Calculated properties

TaNbO5 (space group Immm), neutral O vacancy (site 1 of 5), 42-atom cell by DFT (PBE) (remark: doubtful: the moment doesn't fit the electron count, so bands are partly filled on this k-mesh) → net spin moment of the cell 0.787 μB, largest spin moment on one atom 0.077 μB
NiWSi (space group No. 38) by DFT (PBE) → density of states within about 0.4 eV of the Fermi level 0.592 states/eV per atom
ScGe2SbSe5 (space group P3m1), Cl substituting for Se (next to 3 Sc), 20% Cl by r²SCAN+rVV10 (remark: doubtful: two programs disagree under rev-vdW-DF2) → change in volume per atom 7.763 %
CrB-type scandium monosilicide by DFT (PBE) (remark: doubtful: it includes the strain energy of another functional's geometry) → energy of formation -0.83 eV/atom